r2SCAN+rVV10 run on α-cristobalite SiO2(101) with a single-silanol density of 4.9 nm⁻², band of the rock of CH3 bonded to N (mixed with the antisymmetric N-C stretch of CH3 bonded to N; the 3rd highest in wavenumber of 3 such; 6 modes per cell) at the reacting site after the step Ge-O-H* + Hf(NMe2)4 → Ge-O-Hf(NMe2)3* + HNMe2 (earlier: GeCl4 binds at O-H and loses Cl as HCl, then H2O replaces the grafted group's Cl with OH, releasing HCl (three times)), 1.6 nm² cell (remark: such values missed their lab check in r2SCAN+rVV10; the product may have lower forms) finished: intensity-weighted mean harmonic frequency = 1079 cm-1, ν̃_harm with H replaced by ²H = 830 cm-1